Simulation summary

When LiPdAl2 (Fm-3m) is calculated with DFT (PBE), the ΔHf is -0.63 eV per atom.